ωB97X-D3(BJ) gives gaseous AsMe2(NEt2) (name: (diethylamino)dimethylarsine) an E_ZPE of 5.849 eV.
ωB97X-D3(BJ) gives gaseous Fe(CO)3(thf) (name: tricarbonyl(tetrahydrofuran)iron) an E_ZPE of 3.904 eV.
ωB97X-D3(BJ) gives gaseous Sb(SMe)3 (name: tris(methanethiolato)antimony) an E_ZPE of 3.223 eV.
ωB97X-D3(BJ) gives gaseous Cr(CO)4(N2)⁻ (doublet, anion of: tetracarbonyl(dinitrogen)chromium) an E_ZPE of 1.131 eV.
ωB97X-D3(BJ) gives gaseous YCl2(NiPr2)⁻ (doublet, rearranged, anion of: dichloro(diisopropylamido)yttrium) an E_ZPE of 5.339 eV.
ωB97X-D3(BJ) gives gaseous VCl3(NEt2)⁺ (singlet, cation of: trichloro(diethylamido)vanadium) (remark: the ion is at best metastable) an E_ZPE of 3.957 eV.
ωB97X-D3(BJ) gives gaseous SbH(iPr)2 (name: hydridodiisopropylantimony) an E_ZPE of 5.317 eV.
ωB97X-D3(BJ) predicts that gaseous V(NHMe)4⁺ (singlet, cation of: tetrakis(methylamido)vanadium) has an E_ZPE of 5.957 eV.
ωB97X-D3(BJ) gives gaseous Co(CO)2(NO)(PMe3) (name: dicarbonyl(nitrosyl)(trimethylphosphine)cobalt) an E_ZPE of 3.800 eV.
ωB97X-D3(BJ) predicts that gaseous Co(C2Me2)(CO)2(NO)⁺ (doublet, cation of: (2-butyne)dicarbonyl(nitrosyl)cobalt) has an E_ZPE of 2.962 eV.
ωB97X-D3(BJ) gives gaseous Y(vinyl)3 (name: trivinylyttrium) an E_ZPE of 3.317 eV.
ωB97X-D3(BJ) gives gaseous CoCp(PF3)⁻ (doublet, anion of: (cyclopentadienyl)(trifluorophosphine)cobalt) an E_ZPE of 2.524 eV.
ωB97X-D3(BJ) gives gaseous VCl3(OtBu) (name: (tert-butoxo)trichlorovanadium) an E_ZPE of 3.570 eV.